Si0.5Ge0.5(100)-(2×1) with one H on each dimer atom, then O added at 1.6 per nm², recoil ejection of SiH from the surface, 11.69 eV kick of the SiH group as a whole away from the surface along its normal, attached through 2 Si-Ge and 1 Si-O bonds, Si 1.36 Å below the topmost atom, 1.22 nm² cell at 0 K, one trajectory by r2SCAN molecular dynamics -> maximum substrate atom displacement at the moment of SiH escape 1.43 Å